| Crystal | Symmetry | Case | Functional | Remark | Result |
|---|---|---|---|---|---|
| IrCoAl2 | P4/mmm | +2% biaxial strain in the (001) plane | WC | - | DOS within ~0.2 eV of EF 0.303 states/eV per atom; Fermi-surface average of vF 4.231 10⁵ m/s; spin polarization near the Fermi level 21.83 %; maximum local spin moment 0.353 μB |
| Al3B3Sb4As2 | P3m1 | -2.4% biaxial strain in the (0001) plane, other dimensions held | MN15-L | - | DOS within ~0.4 eV of EF 0.115 states/eV per atom |
| AlCoLa2O6 | R-3, No. 148 | - | HSE12 | - | theoretical lowest direct bandgap 4.832 eV |
| C17H22B10 | P-1, No. 2 | - | HSE06+D3 | - | theoretical energy gap 2.8 eV |
| CoFe3Ni8 | Cmmm, No. 65 | +0.5% (001) biaxial strain | PBEsol | - | mean atomic volume 11 Å^3/atom |
| GePd3 | Fm-3m, No. 225 | - | PBEsol | - | mean atomic volume 15 Å^3/atom |
| GeNbNi | Pnma, No. 62 | - | PET-MAD-S 1.6 (machine-learned potential) | - | mean atomic volume 14 Å^3/atom |
| Sc5Bi | Cmmm | - | r2SCAN+D3(BJ) | doubtful: it includes the strain energy of another functional's geometry | ΔHf -0.3 eV per atom |